With r²SCAN, we obtain for a lithium substitutional on copper (site 9 of 10) in Ag1 Cu19 (P1̄) (substituted fraction x = 1/38) a density of electronic states g(E) within roughly 0.4 eV on either side of the Fermi level of 0.281 states/eV per atom. With HSE, we obtain for the (10-11) surface of Nb4VSn2 (R-3m) (8.0 Å film) a computed band-gap energy of 0.0 eV. With r²SCAN, we obtain for a thin (112̄0)-oriented layer of Fr1 Lu1 Se2 (ca. 8 Å thick, in the ordered crystal's own setting) a VBM depth below vacuum of 4.3 eV. Calculations on Co3 Rh1 (P4/mmm) with PBEsol+SOC yield a density of electronic states g(E) within roughly 0.2 eV on either side of the Fermi level of 1.352 states/eV per atom, a highest spin moment of any atom of 1.681 μ_B and a maximum absolute local orbital moment of 0.074 μ_B.